Simulation summary

| formula | symmetry | theory | computed band gap [eV] |
|---|---|---|---|
| Nb4Ge3Sn | Pm, No. 6 | DFT-LDA | 0.00 |